DFT results

Sr3CaAu4As4 (C2/m) by hybrid DFT (HSE06) (remark: doubtful: it includes the strain energy of another functional's geometry) => mixing energy relative to SrAuAs and CaAuAs in the P63/mmc structure 3.840 meV atom⁻¹